Calculated properties

amorphous InGaO_x (In/Ga = 1/2), O atom (bonded to 1 In and 2 Ga; 2.68 Å from the defect) at interstitial H (charge +1; as a hydroxyl; nearest metals Ga at 2.4 Å, Ga at 2.5 Å, In at 2.5 Å, Ga at 2.6 Å and In at 2.8 Å) by r2SCAN meta-GGA (remark: such values missed their lab check; a learned potential made the glass) => ¹⁷O quadrupole coupling C_Q (eQV_zz/h) 5.59 MHz, η$_{Q}$ 0.31
theta-Al$_{2}$O$_{3}$, Al vacancy ($\mathrm{V_{Al}}$), on the Al site with 4 O neighbours at a mean 1.77 Å, net spin 2 μB at charge -1 and 1 μB at charge -2, in a metastable form at charge -1 by HISS (remark: this method missed its lab check) => (-1/-2) level relative to the valence band maximum 2.18 eV, (-1/-2) level's depth below the conduction band minimum 5.65 eV
gas-phase ligand-exchange reaction Pt(acac)2 + SiH$_{2}$I$_{2}$ → Pt(acac)I + SiH$_{2}$IOC(CH$_{3}$)(CHC(CH$_{3}$)(O)), acac: acetylacetonate by transition-state theory with Eckart tunneling on PBE0-D3(BJ)//ωB97X-D3(BJ) (remark: not checked against measurements; a lower saddle may exist; the pair may be trapped as a complex) => log10 of the high-pressure-limit rate constant (cm³ molecule⁻¹ s⁻¹) at 100 °C -30.6, log10 of the high-pressure-limit rate constant (cm³ molecule⁻¹ s⁻¹) at 200 °C -27.3, log10 of the high-pressure-limit rate constant (cm³ molecule⁻¹ s⁻¹) at 300 °C -25.2, log10 of the high-pressure-limit rate constant (cm³ molecule⁻¹ s⁻¹) at 400 °C -23.7
amorphous In-Ga-Zn-O (In:Ga:Zn = 3:1:1), In atom (bonded to 6 O; 3.51 Å from the defect) at an O vacancy (charge +2; the missing O was bonded to 2 In and 1 Ga; nearest metals Ga at 2.1 Å, In at 2.2 Å, In at 2.3 Å, In at 3.1 Å and Zn at 3.4 Å) by LAK on r2SCAN geometries (remark: such values missed their lab check, which had only other elements; a learned potential made the glass) => nuclear quadrupole interaction constant C_Q(¹¹⁵In) -290 MHz
W(110) covered by half a monolayer of O in 3-fold hollow sites with (2×1) periodicity, band of the antisymmetric W-O stretch of O bonded to Si and three W (the lower in wavenumber of 2 such; one mode per cell) at the reacting site after the step SiMe3(NMe2) → SiMe3* + NMe2*, 1.1 nm² cell by r2SCAN+rVV10 (remark: such values missed their lab check in r2SCAN+rVV10; the product may have lower forms) => harmonic wavenumber 352 cm^-1, harmonic wavenumber after deuteration (H → D) 336 cm^-1
4H-SiC in P63mc, vacancy of Si next to interstitial F, in its lowest form at each charge by DD-r2SCAN (remark: the spin is unsure; not checked against measurements) => relaxation volume ΔV$_{rel}$ of the 0 charge state 7.3 Å3, rate of change of formation energy with (001) in-plane biaxial tensile strain at charge 0 -162 meV/%, ∂E$_{form}$/∂ε for [100] uniaxial loading with free lateral relaxation, tensile strain positive, charge 0 -65 meV/%
B segregant at the coincidence interface between Mo(110) and β-Si$_{3}$N$_{4}$(0001), one solute atom per 1.05 nm², matched at 15:2 surface cells, rotated by 19.5°, Si3N4 strained by 3.6% and 1.5% by RPBE (remark: the same calculation in r2SCAN missed its lab check; an idealized interface, with no sites tried inside the Si3N4; the fracture surfaces are metastable; the parted face has a broken bond, near which the guest sits; includes a transfer of charge that parted faces wouldn't have) => Δ(2γ_int) per solute atom in the Rice-Wang model, solute on the Si$_{3}$N$_{4}$ fracture surface (negative = embrittling) -1.23 eV
cubic Y$_{2}$O$_{3}$, complex of a Hf atom occupying an Y lattice site and a Si atom occupying an Y lattice site ($\mathrm{Hf_{Y}}$–$\mathrm{Si_{Y}}$), charge 0, C1 symmetry, local vibrational mode: the 2nd highest of 3, mainly a stretch of O-Si by PBEsol at r2SCAN's lattice (remark: its lab check passed, but had no case like this) => harmonic wavenumber 719 cm^-1
AlN, complex of a Si atom occupying an Al lattice site and an Al vacancy ($\mathrm{Si_{Al}}$–$\mathrm{V_{Al}}$), charge 0, spin 1, about C1 symmetry, nucleus: N with 3 Al at 1.86 to 1.89 Å, 3.51 Å from the atom with the most spin by r2SCAN on HSE06 geometries => ¹⁴N nuclear quadrupole coupling constant 4.97 MHz, atomic spin population (Voronoi partitioning) 0.754 electrons
V_O defect in the interface region of Al$_{2}$O$_{3}$ on Ge(001), 0.4 Å into the amorphous Al2O3 from interface 1, the upper (001) face of Ge against Al2O3 by HISS (remark: one site in one model; a metastable level in HSE06; includes a wider rearrangement of the stack; the carrier is trapped on other atoms nearby; its rebonding leaves an atom further out short of a bond; the same calculation in HSE06 missed its lab check) => E$_{t}$ − E$_{v}$ (-1/-2), Ge 0.79 eV
the gas-phase reaction Hf(CH3)2Cp2 + Si(OH)(NH2)3 → Hf(OSi(NH2)3)(CH3)2Cp + CpH, second reactant: a molecular model of a silanol on nitride; surface modeled: silicon nitride by r2SCAN-D4//ωB97X-D3(BJ) (remark: not checked against measurements; the new group bends back onto the metal, which a surface may not allow) => ΔH$_{r}$(T = 298 K) -12.0 kJ mol⁻¹
Pd on the Cu sublattice at the Σ5 (310)[001] symmetric tilt GB of θ-phase CuAl$_{2}$, substituting for Cu on the boundary plane, one solute atom per 0.91 nm² by r2SCAN meta-GGA (remark: not checked against measurements) => energy of the segregated solute minus that of the solute on a substitutional site in bulk CuAl$_{2}$ -0.06 eV
amorphous In-Ga-Zn oxide (In:Ga:Zn = 5:1:6), Zn atom (neighbours O at 1.95, 2.01, 2.08, 2.09 and 2.33 Å; nearest metal Zn at 2.83 Å; 3.82 Å from the defect) at interstitial H (charge +1; as a hydroxyl; nearest metals In at 2.6 Å, Zn at 2.7 Å, In at 2.8 Å, In at 2.8 Å and Ga at 2.9 Å) by LAK ΔSCF on r2SCAN geometries (remark: not checked against measurements; a learned potential made the glass; without the cell's charged background, about 0.2 eV higher per unit of positive charge) => core-electron binding energy shift ΔCEBE of Zn 2p from the Zn mean in the defect-free film 0.23 eV
Li/Si co-substituted AlN in the layered hexagonal phase, kept flat, with cation-site fractions of 8.33% and 16.7%, respectively, stress-free, one quasi-random Al36Si8Li4N48 cell by r2SCAN+rVV10 => effective coordination number of Al 4.6, mean bond length of aluminum atoms 1.935 Å, effective coordination number of Si 4.4, mean bond length of silicon atoms 1.826 Å, effective coordination number of Li 4.8, mean bond length of lithium atoms 2.028 Å
extra Ir atom in phosphosilicate glass with one P to eight Si, mean over cells' lowest sites by DD-PBE0 on r2SCAN geometries (remark: not checked against measurements; the glass is a bond-switching model) => (+3/+2) level relative to the valence band maximum 1.66 eV, (+2/+1) level relative to the valence band maximum 4.29 eV, (+1/0) level relative to the valence band maximum 4.63 eV, (0/-1) level relative to the valence band maximum 7.10 eV
reaction MoCp2Cl2* → Mo(cyclo[CCHCHCHCH])CpCl2* + H* on Mo(110) precovered with 6.8 Cl per nm², 1.75 nm² cell by optB88-vdW//rev-vdW-DF2 (remark: the same calculation in rev-vdW-DF2 missed its lab check on clean surfaces' barriers; any barrier to entering the layer is left out) => transition-state level on the energy profile, with the gas-phase reactant as zero -0.86 eV
otherwise H-covered InN(000-1), reaction C2H5* + H* → C2H6(g) (recombinative desorption) at two neighbouring top atoms (N-C2H5 and N-H), H on three top atoms in four, 1.30 nm² cell by HSE06-D3(BJ)//r2SCAN+rVV10 (remark: r2SCAN+rVV10 missed its lab check on barriers; a spin crossing wasn't calculated; its electronic state is in doubt) => E$_{a}$ 4.04 eV, reverse barrier height with respect to the products in their adsorbed state 0.27 eV
gaseous AsMe2(NHtBu), name: (tert-butylamino)dimethylarsine by binary-encounter-Bethe (BEB) theory on Hartree-Fock orbitals with an ωB97M-V threshold (remark: not checked against measurements) => Maxwellian electron-impact ionization rate coefficient at T$_{e}$ = 2 eV 7.1e-16 m³/s, Maxwellian electron-impact ionization rate coefficient at T$_{e}$ = 3 eV 5e-15 m³/s, Maxwellian electron-impact ionization rate coefficient at T$_{e}$ = 5 eV 3.1e-14 m³/s, Maxwellian electron-impact ionization rate coefficient at T$_{e}$ = 10 eV 1.6e-13 m³/s
InGaZnO$_{4}$ in P2/m, no. 10, complex of a Ga-on-Zn antisite and a Zn vacancy ($\mathrm{Ga_{Zn}}$–$\mathrm{V_{Zn}}$), with its cations ordered, net spin 1 μB at charge 0 and 0 μB at charge -1 by r2SCAN meta-GGA (remark: one charge is never the lowest (negative U); this method missed its lab check) => (0/-1) level relative to the valence band maximum 0.12 eV, (0/-1) level's depth below the conduction band minimum 1.67 eV
clean rutile SnO$_{2}$(110) slab, ordered monolayer of the phosphonic acid C7H9O3P (R-PO(OH)2 → RPO3H* + H*, R = benzyl, H* on a surface anion), 3.11 molecules per nm², 2 per cell by optB88-vdW on rev-vdW-DF2 geometries (remark: not checked against measurements; sensitive to the slab's thickness; a proton has passed between the heads, so the equation gives their average form) => reaction energy per molecule relative to the uncoated surface and gas-phase molecules (negative = favorable) -3.82 eV
one chlorine atom introduced into the amorphous TaC structure, in one cell, at the most stable site, with nearby atoms Ta 2.57, Ta 2.57, Ta 2.60, Ta 2.61, C 2.84, C 2.90 Å away, without zero-point energy by PBEsol on rescaled r2SCAN geometries (remark: not checked against measurements; the glass itself settled at a site, which makes this unsure; a most stable site has a host atom moved to another place, and a lower one may have been missed; a learned potential made the glass) => solution energy E$_{s}$ per dissolved atom at the energetically preferred site, from Cl$_{2}$ gas -0.85 eV
GaAs, Ta at an interstitial site ($\mathrm{Ta_{i}}$), charge +2, spin 3/2, about Td symmetry, nucleus: Ga with 4 As at 2.45 to 2.46 Å, 8.39 Å from the atom with the most spin, mean of 24 alike by r2SCAN on HSE06 geometries (remark: the isotropic part lacks core polarization; in a test radical the isotropic part was over 25% off the all-electron value) => Fermi contact term for ⁶⁹Ga 1.44 MHz, dipolar hyperfine coupling T(⁶⁹Ga) (A∥ = A$_{iso}$ + 2T) 0.13 MHz
the aqueous cleavage of the Ge-Si bond of Ge(OH)3-SiH3 (a cluster model of SiGe) by HF2⁻ with NH4⁺, 3 further explicit waters, etchant at 1 mol/L, its parts already together, an alternative to the lowest path found, associative path by LC-ωPBE-D3(BJ)/SMD//B3LYP-D4 (remark: this method missed its lab check; ωB97M-V's barriers for Ge and SiGe are far above those from measured etch rates) => Gibbs energy of activation at 25 °C taken as the largest increase from the reactants or any preceding minimum 180.7 kJ mol⁻¹
wurtzite-type GaN with gadolinium substituted on 33.3% of the cation sites, (0001) film at +3% biaxial strain, one quasi-random Ga32Gd16N48 cell, lowest unconstrained path found for polarization reversal in 48 formula units by HSE06 on r2SCAN+rVV10 geometries (remark: 4f levels left out) => theoretical bandgap (at the transition state) 2.37 eV